Simulation summary

Crystal & Space group & Case & Functional & Remark & Result \\
\hline
Ag(C2H4NO2)2⁻ (aq) & - & linear, singlet, ligand bound by 2 amine N; ligand, in any protonation state: glycinate & ωB97M-V/SMD//B3LYP-D4 with 12 explicit outer waters & - & total intrinsic atomic orbital charge on the outer waters -0.56 e \\
gas-phase reaction Pd(PF3)4 → Pd(PF3)3 + PF3 & - & - & ωB97M-V//PBE0-D3(BJ) & not checked against measurements & Gibbs energy of reaction at 298 K and 1 bar 21 kJ/mol; Gibbs energy of reaction at 500 K and 1 bar -20 kJ/mol; Gibbs energy of reaction at 700 K and 1 bar -61 kJ/mol \\
IGZO (InGaZnO4) & P2/m & vacancy–gallium complex (V_In–Ga_Zn), with its cations ordered, on the In site with 6 O neighbours at a mean 2.19 Å, net spin 1 μB at charge -1 and 0 μB at charge -2 & DFT-r2SCAN & - & mass-weighted displacement ΔQ between the charge states (-1/-2) 1.53 amu^½ Å; largest displacement of an atom between the charge states (-1/-2) 0.09 Å \\
heavily Cl-doped α-Ga2O3 (R-3c), [Cl] = 6.5×10²⁰ cm⁻³ (1.04% of O sites) & - & periodic array of neutral dopants, at the undoped r2SCAN lattice, no spin-orbit coupling & LAK on r2SCAN geometries & the same calculation in HSE06 missed its lab check & computed change in the band gap (undoped host with as many electrons in jellium) -0.006 eV; optical effective mass (undoped host with as many electrons in jellium) 0.376 m_e; unscreened plasma energy (undoped host with as many electrons in jellium) 1.54 eV \\
PtCl2(CO)2 + CH3C(O)OH → Pt(CH3C(O)O)Cl(CO)2 + HCl (protonolysis, gas phase) & - & - & CCSD(T)//ωB97X-D3(BJ) & the same calculation in ωB97M-V missed its lab check on activation energies; its basis overbinds saddles with such heavy atoms, so the barrier is probably too low & transition-state enthalpy at 298 K (relative to the separated reactants, singlet path, step 1 of 2) 29.9 kJ/mol \\
alpha-aluminium oxide & - & substitutional sodium on the aluminum site, net spin 2 μB at charge +2 and 3 μB at charge +1, in a metastable form at charge +1 & DFT-HSE06 & the spin is unsure & mass-weighted displacement ΔQ between the charge states (+2/+1) 2.96 amu^½ Å; largest displacement of an atom between the charge states (+2/+1) 0.44 Å \\
the transition state of the gas-phase abstraction Co(Me-amd)2 + OH → Co(CH3NC(CH2)NCH3)(Me-amd) + H2O & - & quintet path; Me-amd: N,N'-dimethylacetamidinate & ωB97X-D3(BJ) & - & magnitude of the imaginary frequency 1015 cm-1; Co-O distance (additional bond between the two reactants) 2.01 Å; Co-O Mayer bond order (additional bond between the two reactants) 0.48; total Hirshfeld charge on the first reactant's atoms 0.13 e; net spin population on the first reactant's atoms 3.91 \\
tantalum metal (Ta) & Im-3m & randomly placed Ti atoms on Ta sites, 25.0 per 100 lattice sites & DFT-PBEsol & - & shortest distance from Ti to the nearest Ti 2.78 Å; shortest distance from Ti to the nearest Ta 2.77 Å; shortest distance from Ta to the nearest Ta 2.76 Å \\